First-principles data

formula  symmetry  system  theory  remark  result
La5B2N4O2  P-1  F substituting for O, 1 in 4  r2SCAN+D3(BJ)  -  substitution energy 0.61 eV
HfTiSnS6  P3m1  Zr substituting for Hf, 1 in 4  HSE12s  doubtful: the cells may differ in a second way, such as a distortion that only some of them made, so their differences needn't come from the stated change  theoretical widest gap near the Fermi level 1.385 eV; theoretical gap between filled and empty levels 1.385 eV
Ag2Al3  R-3m  (10-11) surface, 7.6 Å film  r2SCAN+D4  -  work function 4.30 eV
Al₃NbTi₂  P3̄m1  (112̄0) slab, 9.0 Å film  GGA-PBEsol  -  surface energy 1.78 J/m2